compound; symmetry; theory; largest altermagnetic splitting [eV]; mean altermagnetic splitting [eV]; lead of the best altermagnetic order over the best other [meV per magnetic atom]
AgF2; #64; r2SCAN; 0.17; 0.040; 0.6
MgMnO2; C2/c; r2SCAN+U; 0.20; 0.049; 0.0
CuF6Pd2; #14; r2SCAN; 0.20; 0.047; 14.4
F3HMn2; #113; r2SCAN+U; 0.58; 0.094; 2.0
α-PbO2-type F2Mn; -; r2SCAN+rVV10; 0.17; 0.025; 8.4
MnO3Sb; #62; r2SCAN+U; 0.23; 0.036; 0.0
F5Pd2; #5; r2SCAN; 0.15; 0.031; 19.5
CuF5LiNi; #15; r2SCAN+U; 0.14; 0.029; 2.0